DFT-PBE gives Al₃PAsSb [Cm] a mean electron mass of 0.34 m_e. DFT-PBE gives GaAl₂AsSb₂ [Imm2] (at a pressure of 6 GPa) a theoretical band gap of 0.63 eV. LAK gives Ge₂C₃ [R-3m] a density of states within about 0.2 eV of the Fermi level of 0.174 states/eV per atom. DFT-PBE predicts that WAl₄ [Cm] has a density of states within about 0.4 eV of the Fermi level of 0.279 states/eV per atom.